DFT results

MoNbW2 (P2/m, monoclinic), (001) biaxial strain, ε = +1% | TPSS | D(E) averaged from about 0.2 eV below to about 0.2 eV above E_F: 0.424 states/eV per atom | average Fermi velocity: 7.525 10⁵ m/s
cubic Laves phase Mo2Zr, uniaxially strained by +1.6% along [110] | PBEsol | D(E) averaged from about 0.2 eV below to about 0.2 eV above E_F: 0.550 states/eV per atom | strain-induced change in total energy: 2.431 meV atom⁻¹ | uniaxial normal stress (compression negative): 2.734 GPa